YAl2N3 (space group Cmc2_1), neutral point defect Li_i, 36-atom host supercell, chemical potentials taken from the elemental phases by PET-OMat-S (machine-learned potential) -> E_f 1.08 eV
corundum-type In2O3 (space group R-3c), neutral In vacancy, 30-atom cell, O-rich by GGA-PBE -> E_f 4.46 eV
In3GaAl2Sb6 (space group Cm), neutral Sb vacancy (site 2 of 6), 36-atom cell, from the pure elements by RPBE (remark: doubtful: it includes the strain energy of another functional's geometry) -> E_f 1.76 eV
In4AlPAs4 (space group Cm), neutral point defect Al_In (site 2 of 4), 30-atom host supercell, chemical potentials taken from the elemental phases by DFT-LDA -> E_f -0.56 eV
Sb3AsSe3 (space group R3m), neutral point defect V_As, 28-atom host supercell, chemical potentials taken from the elemental phases by DFT-LDA (remark: doubtful: it includes the strain energy of another functional's geometry) -> E_f 1.19 eV
antiferrodistortive STO, neutral point defect V_Sr, 40-atom host supercell, chemical potentials taken from the elemental phases by GGA-PBE -> E_f 8.31 eV
mullite-type Bi2Al4O9, neutral point defect V_Al (6-fold site), 30-atom host supercell, chemical potentials taken from the elemental phases by GGA-PBE -> E_f 11.40 eV
Ti3Ir3GeSi2 (space group P3), neutral point defect Ir_Si (next to 6 Ir and 3 Ti), 27-atom host supercell, chemical potentials taken from the elemental phases by vdW-DF-C09 (remark: doubtful: it includes the strain energy of another functional's geometry) -> E_f 1.69 eV
scheelite hafnium germanate, neutral point defect Ge_Hf, 24-atom host supercell, chemical potentials taken from the elemental phases by WC (remark: doubtful: it includes the strain energy of another functional's geometry) -> E_f 8.27 eV
TiNb2MoN4 (space group P3m1), neutral point defect Nb_Mo, 32-atom host supercell, chemical potentials taken from the elemental phases by r2SCAN meta-GGA -> E_f -1.81 eV
Li2TaSbO6 (space group R3), neutral Li vacancy (site 1 of 2), 40-atom cell, from the pure elements by PW91 (remark: doubtful: it includes the strain energy of another functional's geometry) -> E_f 5.29 eV
TaWMo2P4 (space group Cm), neutral point defect V_P (next to 3 Mo and 3 W), 24-atom host supercell, chemical potentials taken from the elemental phases by GGA-PBE -> E_f 3.14 eV
Si3CGe2 (space group I-4m2), neutral C-on-Ge antisite, 30-atom cell, from the pure elements by GGA-PBE (remark: doubtful: it includes the strain energy of another functional's geometry) -> E_f -0.75 eV
ordered Ge1.5Si1.5N4 (space group R3), neutral point defect V_N (next to 3 Si), 28-atom host supercell, chemical potentials taken from the elemental phases by MACE-MPA-0 (machine-learned potential) -> E_f 4.21 eV
TaNbWC3 (space group I4mm), neutral point defect Ta_Nb, 30-atom host supercell, chemical potentials taken from the elemental phases by MACE-MPA-0 (machine-learned potential) -> E_f -0.19 eV
ordered Mo0.25W0.75S2 (space group Imm2), neutral point defect V_W (site 2 of 2), 24-atom host supercell, chemical potentials taken from the elemental phases by PBE+D3(BJ) -> E_f 6.16 eV
VNiSi (space group F-43m), neutral point defect v_V, 24-atom host supercell, chemical potentials taken from the elemental phases by GGA-PBE -> E_f 0.26 eV
ordered MoS1.5Te0.5 (space group P3m1), neutral point defect V_Mo (next to 3 S and 3 Te), 24-atom host supercell, chemical potentials taken from the elemental phases by PBE+D3(BJ) -> E_f 3.97 eV
ordered Ga0.5Al0.5P (space group P3m1), neutral point defect V_Al, 36-atom host supercell, chemical potentials taken from the elemental phases by PBE+D3(BJ) (remark: doubtful: it includes the strain energy of another functional's geometry) -> E_f 5.01 eV
Mg5In (space group P-62m), neutral point defect In_i, 36-atom supercell, Mg-rich conditions by GGA-PBEsol -> E_f 2.26 eV
NaLiNb2O6 (space group R3), neutral point defect V_Li, 40-atom host supercell, chemical potentials taken from the elemental phases by PET-OMat-S (machine-learned potential) -> E_f 3.88 eV
Ti3CN2 (space group P-3m1), neutral point defect V_C, 48-atom host supercell, chemical potentials taken from the elemental phases by r²SCAN+rVV10 (remark: doubtful: it includes the strain energy of another functional's geometry) -> E_f 1.47 eV
LiBr (space group I4/mmm), neutral H interstitial, under +2% of biaxial strain in the (001) plane, 32-atom cell, Br-rich by r²SCAN+D4 (remark: doubtful: it includes the strain energy of another functional's geometry) -> E_f 2.55 eV
TaMoS4 (space group P-3m1), neutral S vacancy (site 1 of 4), 36-atom cell, from the pure elements by DFT-LDA (remark: doubtful: it includes the strain energy of another functional's geometry) -> E_f 3.38 eV